Simulation summary

At the transition-state theory on r2SCAN+rVV10 level, the reaction C4H7O2* + H2 → nPrCOOH + H* at a full inhibitor layer of butanoic acid (bound by nPrCOOH → C4H7O2* + ½ H2; 6.3 per nm²) on clean ruthenium (0001) surface (1.57 nm² supercell, gas pressure 10 Pa) (remark: this method missed its lab check on layers' densities and losses) shows an Arrhenius activation energy at 250 °C, relative to the adsorbed state of 0.89 eV, a log10 of the frequency factor for reaction of the adsorbed molecule in s⁻¹ at 250 °C of 12.8, a log10 of the rate constant from the adsorbed state in s⁻¹ at 250 °C of 4.2, a lg(k_rev/s⁻¹), T = 250 °C of 11.3, an Ea for desorption of the gaseous product (Arrhenius, 250 °C) of 1.43 eV and a lg(A/s⁻¹), desorption of the gaseous product, T = 250 °C of 20.4.
At the transition-state theory on HSE06-D3(BJ)//r2SCAN+rVV10 level, the reaction O-H* + Y(MeCp)3 → O-Y(MeCp)2* + MeCpH (Y(MeCp)3 = tris(methylcyclopentadienyl)yttrium) at a full inhibitor layer of (dimethylamino)trimethylsilane (bound by SiMe3(NMe2) + H* → SiC3H9* + C2H7N; 2.5 per nm²) on amorphous HfO₂ with 6.7×10¹⁴ OH/cm² (1.19 nm² supercell, gas pressure 10 Pa) (remark: not checked against measurements; a surface atom is drawn up, over an unknown barrier; an unconfirmed saddle; one patch of a glass that a learned potential made; with estimated vibrations) shows an Arrhenius activation energy at 250 °C, relative to the adsorbed state of 2.56 eV, a log10 of the rate constant from the adsorbed state in s⁻¹ at 250 °C of -13.5, a lg(k_rev/s⁻¹), T = 250 °C of 6.4 and a log10 γ (γ = reaction probability per collision) at 250 °C of -23.1.
According to transition-state theory on r2SCAN+rVV10, the reaction [C3H2N2]H* + HfCl4 → [C3H2N2]HfCl3* + HCl at a full inhibitor layer of imidazole (bound by imidazole → C3H3N2* + ½ H2; 6.1 per nm²), less one molecule per cell, on clean copper (111) surface (1.48 nm² supercell, gas pressure 10 Pa) (remark: not checked against measurements; with estimated vibrations) has an Arrhenius activation energy at 250 °C, relative to the adsorbed state of 1.65 eV, a log10 of the frequency factor for reaction of the adsorbed molecule in s⁻¹ at 250 °C of 13.1, a log10 of the rate constant from the adsorbed state in s⁻¹ at 250 °C of -2.8 and a log10 γ (γ = reaction probability per collision) at 250 °C of -11.9.
At the transition-state theory on ωB97M-V//r2SCAN+rVV10 level, the reaction [C8H18O3P]* + Mo(CO)6 → [C8H18O3P]Mo(CO)5* + CO at a full inhibitor layer of octylphosphonic acid (bound by OctPO3H2 + OH* → PC8H18O3* + H2O; 4.1 per nm²), less one molecule per cell, on amorphous SiO₂ with 4.1×10¹⁴ OH/cm² (1.45 nm² supercell, gas pressure 10 Pa) (remark: not checked against measurements; an unconfirmed saddle; one patch of a glass that a learned potential made; the reference layer relaxed to a lower form; the slab has a lower form; with estimated vibrations) shows an Arrhenius activation energy at 250 °C, relative to the adsorbed state of 1.96 eV, a log10 of the rate constant from the adsorbed state in s⁻¹ at 250 °C of -6.7, a lg(k_rev/s⁻¹), T = 250 °C of 8.4 and a log10 γ (γ = reaction probability per collision) at 250 °C of -19.1.